L12 Cu3Pd in Pm-3m, no. 221 | r2SCAN + Boltzmann transport (remark: this method missed its lab check) | phonon-limited electron mean free path at 295 K, calculated as ρλ divided by the phonon-limited resistivity 29.5 nm | current-weighted electron mean free path at 295 K 32.3 nm
the gas-phase ion-pair formation e⁻ + SH → S⁺ + H⁻ + e⁻ | B2GP-PLYP-D3(BJ)//ωB97X-D3(BJ) (remark: not checked against measurements) | 0 K thermochemical threshold energy 13.28 eV
RuSi in Pm-3m, (100) surface, outer planes as cut: Si/Ru/Si/Ru at depths of 0.0/1.5/2.9/4.4 Å | RPBE//rev-vdW-DF2 (remark: not checked against measurements) | work function φ 5.23 eV
titanium (Ti) in P6_3/mmc, no. 194, glide on (0001) with slip vector 1/3[1-100], 2% biaxial compressive strain in the plane | PBEsol on r2SCAN geometries (remark: not checked against measurements) | unstable stacking fault energy γ_usf with relaxation only normal to the slip plane 388 mJ/m² | generalized stacking fault energy (GSFE) at the end of the slip path, relaxed only normal to the fault plane 312 mJ/m²
bare W(110) slab, (cyclopentadienyl)trimethoxohafnium adsorbed on a full inhibitor layer of (dimethylamino)trimethylsilane (bound by SiMe3(NMe2) → SiC5H14N* + ½ H2; 2.0 per nm²), less one molecule per cell,, 1.48 nm² slab cell, gas phase at 10 Pa | transition-state theory on rev-vdW-DF2//r2SCAN+rVV10 (remark: not checked against measurements; with estimated vibrations) | log₁₀ of the equilibrium fractional surface coverage of the undissociated molecule at 250 °C, reactions excluded 0.0
gas-phase reaction Al(CH3)3 + SiH(OSiH3)3 → Al(Si(OSiH3)3)(CH3)2 + CH4, second reactant: a molecular model of a hydride; surface modeled: silica | transition-state theory with Eckart tunneling on r2SCAN-D4//ωB97X-D3(BJ) (remark: not checked against measurements) | common logarithm of the high-pressure limiting rate coefficient in cm³ molecule⁻¹ s⁻¹ at 100 °C -30.5 | common logarithm of the high-pressure limiting rate coefficient in cm³ molecule⁻¹ s⁻¹ at 200 °C -27.2 | common logarithm of the high-pressure limiting rate coefficient in cm³ molecule⁻¹ s⁻¹ at 300 °C -25.0 | common logarithm of the high-pressure limiting rate coefficient in cm³ molecule⁻¹ s⁻¹ at 400 °C -23.4
amorphous-phase InGaZnO4, In atom (bonded to 6 O; 3.86 Å from the defect) at interstitial H (charge -1; as H on metal; nearest metals In at 1.8 Å, In at 1.9 Å, Ga at 3.1 Å, Ga at 3.2 Å and Zn at 3.4 Å) | r2SCAN (remark: such values missed their lab check, which had only other elements; a learned potential made the glass; usually not the lowest form at this charge; includes a lasting rearrangement of the glass) | ¹¹⁵In nuclear quadrupole coupling constant (C_Q) 164 MHz | asymmetry parameter η of the electric field gradient tensor 0.83
an isolated pair of neutral K and Ni atoms, lowest electronic state found, head-on collision, by centre-of-mass energy | scalar-relativistic LDA (remark: not checked against measurements) | r_min at 1 eV 1.580 Å | r_min at 3 eV 1.491 Å | r_min at 10 eV 1.332 Å | r_min at 30 eV 1.141 Å | r_min at 100 eV 0.898 Å | r_min at 300 eV 0.694 Å
non-crystalline Ga-Zn oxide of metal composition Ga:Zn = 1:5, Zn atom (bonded to 3 O and 1 H; to 4 O without the defect; 1.74 Å from the defect) at an O vacancy holding one H (charge -1; as H on metal; the missing O was bonded to 1 Ga and 2 Zn; nearest metals Zn at 1.8 Å, Zn at 2.1 Å, Zn at 2.7 Å, Zn at 2.7 Å and Ga at 2.9 Å) | LAK on r2SCAN geometries (remark: such values missed their lab check; a learned potential made the glass; metals trap two of the electrons, and in HSE06 such forms are almost never as stable as charge +1) | ⁶⁷Zn quadrupole coupling constant (C_Q) -23.1 MHz
reaction Rh(acac)3(g) + 3/2 CH3CH2OH(g) → Rh(s) + 3 Hacac(g) + 3/2 CH3CHO(g), Hacac: acetylacetone (enol), acac: acetylacetonate | optB88-vdW//rev-vdW-DF2 (remark: this method missed its lab check, putting depositions too far uphill) | reaction energy (electronic) 0.80 eV | ΔG_rxn (200 °C, each gas at 1 bar) -1.28 eV | ΔG_rxn (300 °C, each gas at 1 bar) -1.65 eV | ΔG_rxn (400 °C, each gas at 1 bar) -2.02 eV
a-SiO2 (4.1 OH/nm²), N atom (bonded to 2 C and Hf; one of 3 alike) of intact adsorbed Hf(NEtMe)4, surface coverage 0.69 nm⁻² | PBEsol ΔSCF on r2SCAN+rVV10 geometries (remark: its lab check passed, but had no case like this; one small patch, and a learned potential made the glass; the surface is metastable, as it has a lower form; at best metastable, as a reacted form is lower) | N 1s core-electron binding energy (CEBE) from the adsorbate-free substrate's vacuum level on a scale anchored to one measured line 403.16 eV
tantalum mononitride (TaN) in P-6m2, no. 187, interstitial aluminum diffusion | optB86b-vdW on r2SCAN geometries (remark: not checked against measurements) | migration energy in the (001) plane 2.61 eV | upper-bound activation energy for migration in three dimensions 4.14 eV | formation energy of the highest transition state for Al migration, referenced to bulk Al 11.90 eV
electron-attachment-induced fragmentation of vapor-phase SiHClBrI into SiHBrI⁻ and neutral Cl | B2GP-PLYP-D3(BJ)//ωB97X-D3(BJ) (remark: not checked against measurements) | 0 K thermochemical threshold energy 1.88 eV
diamond cubic silicon, yttrium at an interstitial site (Y_i), net magnetization 0 μB (q = +3), 1 μB (q = +2) | r2SCAN (remark: such energies were too low in their lab check) | vertical emission energy for recombination of a conduction band electron with the defect in charge state +3 0.71 eV | vertical photoionisation energy for hole release from charge state +3 0.06 eV
amorphous InGaZnO_x (In/Ga/Zn molar ratio 1/1/4), Zn atom (bonded to 4 O; 3.14 Å from the defect) at interstitial H (charge -1; as H on metal; nearest metals Zn at 1.7 Å, Zn at 1.8 Å, Zn at 2.4 Å, Zn at 2.6 Å and Zn at 2.6 Å) | r2SCAN (remark: such values missed their lab check; a learned potential made the glass; usually not the lowest form at this charge) | ⁶⁷Zn quadrupole coupling constant (C_Q) -21.2 MHz | asymmetry parameter η of the electric field gradient tensor 0.75
amorphous Al2O3 with 7.2 OH per nm², reaction O-H* + MoCl5 → O-MoCl4* + HCl at a full inhibitor layer of butanoic acid (bound by nPrCOOH + OH* → C4H7O2* + H2O; 4.5 per nm²), less one molecule per cell,, 1.11 nm² cell | optB88-vdW//r2SCAN+rVV10 (remark: not checked against measurements; a surface atom is drawn up, over an unknown barrier; one patch of a glass that a learned potential made; the reference layer relaxed to a lower form; the separated products may be too high; the slab has a lower form) | E(separated products) − E(separated reactants) -0.22 eV
alpha-germanium, chlorine at an interstitial site (Cl_i) | r2SCAN | nearest-neighbor Cl-Ge distance (charge state +1) 2.25 Å
baddeleyite-type hafnia, substitutional lanthanum on the hafnium site (La_Hf), charge +1, spin 1, about C1 symmetry, nucleus: O with 1 O at 2.10 Å and 4 Hf at 2.20 to 2.45 Å, 2.1 Å from the atom with the most spin | HSE06 (remark: a lower, rearranged state exists) | isotropic hyperfine interaction with the oxygen-17 nucleus -37.3 MHz | electron–nuclear dipolar coupling constant T for ¹⁷O (A∥ = A_iso + 2T) -36.4 MHz | ¹⁷O quadrupole coupling constant -7.12 MHz | η_Q 0.06 | Voronoi spin population of the atom 0.447 electrons | site-projected net spin of s character (PAW sphere) 0.012 electrons
gaseous Fe(C4H6)(CO)2⁺, doublet, cation of: (butadiene)dicarbonyliron | ωB97X-D3(BJ) (remark: a ground state's spin is unsure) | Fe Hirshfeld charge 0.18 e | Hirshfeld charge on the butadiene ligand 0.53 e | Hirshfeld charge q(CO) of each carbonyl ligand 0.15 e | Hirshfeld spin population on the Fe atom 1.09 | Hirshfeld spin population on the butadiene ligand -0.03 | Hirshfeld spin per CO -0.03
amorphous In-Ga oxide (In:Ga = 3:1), O atom (of a hydroxyl; neighbours In at 2.10 Å (which has 5 O), In at 2.24 Å (6 O); H at 0.982 Å; 0.98 Å from the defect) at interstitial H (charge -1; as a hydroxyl; nearest metals In at 2.5 Å, In at 2.5 Å, In at 2.8 Å, In at 3.0 Å and In at 3.1 Å) | r2SCAN ΔSCF (remark: a learned potential made the glass; it may ionize in a larger cell; metals trap two of the electrons, and in HSE06 such forms are almost never as stable as charge +1; includes a lasting rearrangement of the glass; without the cell's charged background, about 0.2 eV higher per unit of positive charge) | O 1s chemical shift in binding energy, referenced to the average of all O sites in the defect-free film 0.56 eV
gas-phase GaH2(OH2) fragmentation yielding GaH2 and H2O | CCSD(T)//ωB97X-D3(BJ) (remark: not checked against measurements) | bond dissociation energy D_0 0.37 eV
Ga interstitial in a-Si2N2O, in charge state +1, mean value across supercells | r2SCAN (remark: a learned potential made the glass) | QTAIM charge of Ga at the transition state of migration 0.77 e | total magnetisation at the diffusion saddle point 0 μB | first-neighbor distance of Ga at the saddle point for migration 2.07 Å | strain energy of the glass at the transition state of migration 1.86 eV
dissociation of adsorbed BO into adsorbed B and O on Co/Si-terminated CoSi(100) | rev-vdW-DF2 (remark: not checked against measurements) | ΔE_rxn (species adsorbed separately) 1.37 eV
the reaction 2/3 Ru3(CO)12(g) + 3 SiH4(g) → Ru2Si3(s) + 8 CO(g) + 6 H2(g) | ωB97M(2) with measured sublimation enthalpies and rev-vdW-DF2's formation energy of the solid (remark: the same calculation in ωB97M-V missed its lab check) | reaction enthalpy ΔH at T = 298 K 1.41 eV